Task: estimate the rev-vdW-DF2 result for the reaction WBr5(gas) + 5/4 N2H4(gas) ⟶ W(solid) + 5/4 N2(gas) + 5 HBr(gas) (remark: this method missed its lab check, putting depositions too far uphill).
Answer: reaction energy from total electronic energies 0.65 eV, reaction free energy ΔG(T = 200 °C, pi = 1 bar for each gas) -2.55 eV, reaction free energy ΔG(T = 300 °C, pi = 1 bar for each gas) -3.08 eV and reaction free energy ΔG(T = 400 °C, pi = 1 bar for each gas) -3.61 eV

Task: estimate the G0W0@ωB97X-D3(BJ)//ωB97X-D3(BJ) result for gaseous TaCl4(OAc) (name: (acetato)tetrachlorotantalum) (remark: not checked against measurements).
Answer: binding energy of occupied level 13, counted from the highest, with levels of like energy grouped 14.2 eV, binding energy of occupied level 14, counted from the highest, with levels of like energy grouped 14.7 eV, binding energy of occupied level 15, counted from the highest, with levels of like energy grouped 15.1 eV, binding energy of occupied level 16, counted from the highest, with levels of like energy grouped 15.5 eV, binding energy of occupied level 17, counted from the highest, with levels of like energy grouped 17.2 eV and binding energy of occupied level 18, counted from the highest, with levels of like energy grouped 17.5 eV

Q: What does r2SCAN+rVV10 give for a single Co adatom at an A step (with a square microfacet) of Zr(0001) (remark: this method missed its lab check on metal adatoms; functionals disagree on its spin; the slab's magnetism may be an artefact)?
A: The adsorption energy of the adatom attached to the step from the lower terrace, free-atom reference (negative = bound) is -5.129 eV.

Task: estimate the HSE06 on r2SCAN+rVV10 geometries result for N impurity replacing O at the 180° DW on (010) in the polar o-phase (Pca2_1) of HfO2 (with the tetragonal pattern kept and the polar layers in register, at -2% biaxial strain across the polar axis, charge -1, defect at (0.25, 0.75, 0.25) of the non-polar parent's cell, 3-fold O site, one defect per 52 Å² of wall) (remark: not checked against measurements; the wall slides freely from some places; the wall is held partway through a step, so it depends on the defects' spacing; uncorrected for its images' field, which can attract the wall).
Answer: defect–wall interaction energy, with attraction counted as positive 0.404 eV

Q: What does r2SCAN+rVV10 give for the band of the Si-O stretch of O bonded to Hf and Si (mixed with the bend of OH bonded to Hf and Si; one mode per cell) at the reacting site after the step O-HfCl2(OH)* + H2O → O-HfCl(OH)2* + HCl (earlier: HfCl4 binds at O-H and loses Cl as HCl, then H2O replaces the grafted group's Cl with OH, releasing HCl) on α-cristobalite SiO2(101) with 4.9 single silanols per nm² (1.6 nm² cell) (remark: the product may have lower forms)?
A: The mean length of the bonds involved in the stretch is 1.615 Å, the Cartesian interatomic force constant along the bond is 25.1 eV/Å² and the participation of the named motion in the band is 32 %.

Task: estimate the HSE06-D3(BJ)//r2SCAN+rVV10 with a ωB97M-V cluster correction result for the etch step (*Si)3Si(OH) + H2O(g) + NH3(g) → (*Si)2Si(OH)2 + *SiH + NH3(g) (H2O breaking the Si-Si back bond, with NH3 as the proton's relay) on Si(111), with one H on each top Si atom (1.15 nm² cell) (remark: r2SCAN+rVV10 missed its lab check on barriers; a higher saddle may lie on the way; the saddle covers only part of the step).
Answer: barrier height ΔE‡ above the adsorbed pre-reaction complex 2.28 eV, ΔETS vs. isolated reactants 1.39 eV and reverse activation energy relative to the adsorbed products 1.80 eV

Q: What does r2SCAN on HSE06 geometries give for oxygen-site nitrogen complexed with aluminum-site hafnium in theta-aluminium oxide (No. 12) (charge -1, spin 1/2, on the Al site with 6 O at a mean 1.93 Å and the O site with 4 Al at a mean 1.93 Å, about Cs symmetry, nucleus: O with 2 Al at 1.75 to 1.80 Å and 1 Hf at 2.04 Å, 2.04 Å from the atom with the most spin, mean of 2 alike) (remark: in a test radical the isotropic part was over 25% off the all-electron value)?
A: The ¹⁷O A_iso is -41.9 MHz and the uniaxial hyperfine constant b of the oxygen-17 nucleus (A∥ = a + 2b) is -8.30 MHz.

Q: What does DFT-r2SCAN give for an O atom (bonded to 1 In and 3 Ga; 2.73 Å from the defect) at an O vacancy holding two H (charge +2; as one H on metal and a hydroxyl; the missing O was bonded to 3 Ga; nearest metals Ga at 1.9 Å, Ga at 2.2 Å, Ga at 2.3 Å, In at 3.5 Å and Ga at 3.7 Å) in amorphous indium-gallium oxide (1:5 In:Ga) (remark: not checked against measurements; a learned potential made the glass; without the cell's charged background, about 0.2 eV higher per unit of positive charge; with the core hole its sign may differ)?
A: The initial-state contribution to the O 1s binding energy shift from the average over O atoms in the defect-free film is 0.51 eV and the change in the atom's initial-state O 1s binding energy on introducing the defect is 0.23 eV.

Q: What does r2SCAN ΔSCF give for Sr on Hf's site next to Ta on Hf's site in HfZrO4 (Pc) (polar orthorhombic phase, Hf and Zr in alternate (001) planes, charge -1, atom: O with 1 Ta at 1.86 Å, 1 Zr at 2.19 Å and 1 Sr at 2.44 Å, 1.9 Å from the defect) (remark: such values missed their lab check)?
A: The O 1s core-level shift relative to the same site in the perfect crystal is 0.12 eV, the O 1s XPS chemical shift vs. the mean of all oxygen sites in the defect-free crystal is -0.10 eV, the initial-state term of ΔEB(O 1s) (defective minus perfect crystal, same site) is 0.25 eV and the screening contribution to the O 1s binding-energy shift with respect to the corresponding site in the pristine crystal is -0.13 eV.

Q: What does harmonic transition-state theory on rev-vdW-DF2 give for the reaction Ir(cod)(Cp)* → Ir(cyclo[CCH2CH2CHCHCH2CH2CH])(Cp)* + H* on Ir(211) precovered with 1.6 (Cp) per nm² (1.82 nm² cell, cod: 1,5-cyclooctadiene) (remark: this method missed its lab check on clean surfaces' barriers; the barrier may be far too high, as the path may not begin at the reactant's lowest pose; any barrier to entering the layer is left out; may be too fast, as any rise to the separated fragments isn't counted)?
A: The log10 of the reactive uptake coefficient at 300 °C, excluding site blocking by the layer is 0.0.

Q: What does optB86b-vdW on r2SCAN geometries give for Pt solute in V2N (divanadium nitride) (No. 162) (rich limits set by the pure elements or spontaneous vacancies, ignoring other compounds) (remark: the same calculation in r2SCAN missed its lab check)?
A: The equilibrium activation energy for diffusion by the V vacancy mechanism, relative to its most stable site (V-rich limit) is 4.98 eV and the activation energy for V-vacancy-mediated diffusion at equilibrium under N-rich conditions, referenced to the most stable site is 3.33 eV.

Q: What does HSE06 on r2SCAN geometries give for an O atom (bonded to 2 In and 1 Ga; 3.69 Å from the defect) at interstitial H (charge +1; as a hydroxyl; nearest metals Ga at 2.6 Å, Ga at 2.6 Å, Ga at 2.7 Å, Ga at 3.1 Å and In at 3.3 Å) in amorphous indium-gallium oxide (1:2 In:Ga) (remark: such values missed their lab check; a learned potential made the glass; includes a lasting rearrangement of the glass)?
A: The nuclear quadrupole coupling constant C_Q of ¹⁷O is 6.49 MHz.

Task: estimate the all-electron r2SCAN ΔSCF on r2SCAN+rVV10 geometries result for an O atom (bonded to S; one of 2 alike) of gaseous methanesulfonic acid (MeSO3H) (isolated molecule).
Answer: oxygen 1s core-electron binding energy shift (ΔCEBE) from O bonded to 2 H in gaseous H2O -1.56 eV

Q: What does DFT-r2SCAN give for an In atom (neighbours O at 2.10, 2.15, 2.16, 2.19, 2.36 and 2.36 Å; nearest metal In at 3.12 Å; 4.72 Å from the defect) at an O vacancy with one H 3.2 Å away (charge 0; as H on metal; the missing O was bonded to 4 In; the metals nearest to the vacant site are In at 1.9 Å, In at 2.0 Å, In at 2.4 Å, In at 3.8 Å and In at 3.8 Å) in amorphous indium-gallium oxide (3:1 In:Ga) (remark: not checked against measurements; a learned potential made the glass; it may ionize in a larger cell; this method's Ga and In couplings were 30 to 70% too small in two measured radicals; the isotropic part lacks core polarization; this form is never the stable one in HSE06)?
A: The a_iso(¹¹⁵In) is 163 MHz, the ¹¹⁵In hyperfine interaction along the principal axis of weakest coupling is 161 MHz, the ¹¹⁵In hyperfine coupling tensor principal component (intermediate in magnitude) is 161 MHz and the ¹¹⁵In HFCC (largest-magnitude principal component) is 168 MHz.

Task: estimate the r2SCAN on r2SCAN+rVV10 geometries result for a Cl atom (in Cl3Si; bonded to Si, and to Hf of the surface; one of 2 alike) of reacted SiCl4 (split into Cl3Si (on Hf and O) and Cl (with no bond to the surface)) on hydroxylated monoclinic (-111) HfO2 with surface densities of 2.3 × 10¹⁴ cm⁻² terminal OH, 2.3 × 10¹⁴ cm⁻² bridging OH and 2.3 × 10¹⁴ cm⁻² H2O (coverage 0.76 per nm²) (remark: other products may be lower).
Answer: ground-state Bader charge of Cl -0.73 e, Bader charge on Cl in the core-hole state, including the charge of the hole -0.01 e, Bader electron gain ΔN of the adsorbate in response to core ionization (overestimates the transferred charge) 0.19 and highest minus lowest initial-state Cl 2p3/2 core-level shift (CLS) among like atoms 0.14 eV

Task: estimate the DFT-r2SCAN result for carbon-site oxygen complexed with carbon-site nitrogen in 4H-carborundum (No. 186) (4H polytype, charge -1, C1 symmetry, local vibrational mode: the highest of 2, an asymmetric Si-O-Si stretch).
Answer: fractional contribution of the defect's oxygen atom to the kinetic energy of the mode 0.59, fraction of the mode's kinetic energy on a nearby C atom 0.21, kinetic energy distribution (KED) fraction for one silicon atom 1.65 Å from the defect's oxygen 0.10, kinetic energy distribution (KED) fraction for one silicon atom 1.66 Å from the defect's oxygen 0.04 and angle between the c axis and the displacement of the defect O atom 55 °

Task: estimate the r2SCAN ΔSCF on r2SCAN+rVV10 geometries result for a C atom (in C4H12NSi; bonded to 3 H and C; one of 3 alike) of the adsorbed product of the step SiH2(NHtBu)2 → SiH2(NHtBu)* + NHtBu* on bare (100) face of TiN (coverage 0.86 per nm²) (remark: not checked against measurements; the program warned about the relaxation's electronic state; the product may have lower forms; the hole is probably overscreened in this small cell).
Answer: core-level C 1s binding-energy shift (relative to C bonded to 3 H and C in gaseous SiH2(NHtBu)2, after adding the adsorbate-free surface's work function) -1.11 eV and final-state (screening) part of the C 1s shift (relative to C bonded to 3 H and C in gaseous SiH2(NHtBu)2, after adding the adsorbate-free surface's work function) -1.68 eV

Task: estimate the ωB97M-V//ωB97X-D3(BJ) result for the product complex of the gas-phase ligand exchange Rh(C2H4)2(acac) + Si2H6 → RhH(C2H4)2 + CH3C(O)CHC(CH3)OSiH2SiH3 (singlet; acac: acetylacetonate) (remark: not checked against measurements).
Answer: ΔH(298 K) relative to separated reactants -101.5 kJ mol⁻¹

Task: estimate the r2SCAN+rVV10 on r2SCAN geometries result for cleavage along the (10-11) plane of Sc (scandium) (No. 194) (cut between atomic planes 2.10 Å apart) (remark: not checked against measurements).
Answer: relaxed cleavage energy (sum over both faces, 1×1 cell) 2.86 J/m², unrelaxed work of separation (both surfaces combined) 2.95 J/m² and maximum traction under rigid separation (estimated at the r2SCAN peak-traction opening) 12.1 GPa

Task: estimate the harmonic transition-state theory on RPBE//rev-vdW-DF2 result for CH3OH* decomposition to CH3O* and H* on the (10-15) face of ruthenium carrying 1.8 acetylacetonate groups per square nanometer (1.69 nm² cell, acac: acetylacetonate) (remark: the barrier may be too high, as the path starts above the reactants' lowest state).
Answer: log10 of the forward rate coefficient in s⁻¹ at 200 °C 5.7, log10 of the forward rate coefficient in s⁻¹ at 300 °C 7.0, log10 of the forward rate coefficient in s⁻¹ at 400 °C 8.0 and base-10 logarithm of the per-site reverse rate constant in s⁻¹ at 300 °C and unit coverages 1.3

Task: estimate the ωB97M-V//ωB97X-D3(BJ) result for the gas-phase dissociation ScCl2(NHtBu)⁻ → ScCl(NHtBu) + Cl⁻ (remark: not checked against measurements).
Answer: dissociation energy D_0 2.92 eV

Q: What does HSE06 ΔSCF on r2SCAN geometries give for an O atom (of a hydroxyl; neighbours Zn at 2.01 Å (which has 4 O), In at 2.21 Å (6 O), In at 2.22 Å (6 O); H at 0.984 Å; 0.98 Å from the defect) at interstitial H (charge +1; as a hydroxyl; nearest metals Zn at 2.4 Å, Ga at 2.5 Å, In at 2.7 Å, In at 2.7 Å and In at 3.0 Å) in non-crystalline In–Ga–Zn oxide with [In]:[Ga]:[Zn] = 5:1:6 (remark: a learned potential made the glass; includes a lasting rearrangement of the glass; without the cell's charged background, about 0.2 eV higher per unit of positive charge)?
A: The EB(O 1s) − ⟨EB(O 1s, defect-free film)⟩ is 1.86 eV.

Task: estimate the DFT-HSE06 result for an O vacancy with added H near the interface of orthorhombic Hf0.5Zr0.5O2(100) on amorphous SiO2 (1.8 Å into the orthorhombic Hf0.5Zr0.5O2 from interface 2) (remark: one site in one model; the passivant doesn't stay bonded at the defect; its depth differs with its charge; not checked against measurements).
Answer: binding energy (positive if bound) relative to interstitial H 6.2 Å into the orthorhombic Hf0.5Zr0.5O2 (Fermi level at the VBM of orthorhombic Hf0.5Zr0.5O2) 0.90 eV and binding energy (positive if bound) relative to interstitial H 6.2 Å into the orthorhombic Hf0.5Zr0.5O2 (Fermi level at mid-gap of orthorhombic Hf0.5Zr0.5O2) 0.90 eV

Q: What does harmonic transition-state theory on optB88-vdW//rev-vdW-DF2 give for the reaction ScCp2Cl* → ScCp2* + Cl* on Al/Sc-terminated Al3Sc(111) precovered with 10.3 Sc per nm² (2.03 nm² cell) (remark: the same calculation in rev-vdW-DF2 missed its lab check on clean surfaces' barriers; the program warned about an electronic state; may be too fast, as any rise to the separated fragments isn't counted)?
A: The base-10 logarithm of the reactive sticking coefficient at 300 °C is 0.0.